Computed values

TASK predicts that Zn₂NCl (space group Pna2₁, no. 33) has a TASK-calculated energy separation between the lowest direct gap and the fundamental gap of 0.00 eV.
TASK gives Zn₂TiGeN₄ (space group I4̄, no. 82) a TASK-calculated energy separation between the lowest direct gap and the fundamental gap of 0.35 eV.
TASK predicts that Sr₂AgSc₂Ge₂VO₁₂ (space group C2/c, no. 15) has a TASK-calculated energy separation between the lowest direct gap and the fundamental gap of 0.04 eV.
TASK predicts that Mg₂ZnO₃ (space group P3̄m1, no. 164) has a TASK-calculated energy separation between the lowest direct gap and the fundamental gap of 0.08 eV.
TASK predicts that AlSnF₅ (space group P2/c, no. 13) has a TASK-calculated energy separation between the lowest direct gap and the fundamental gap of 0.03 eV.
TASK predicts that ZnBe₄O₅ (space group P2₁, no. 4) has a TASK-calculated energy separation between the lowest direct gap and the fundamental gap of 0.05 eV.
TASK gives HgZnGeS4 (space group I-4) a TASK-calculated energy separation between the lowest direct gap and the fundamental gap of 0.03 eV.
TASK predicts that layered LiRhO₂ (space group R3̄m, no. 166) has a TASK-calculated energy separation between the lowest direct gap and the fundamental gap of 0.02 eV.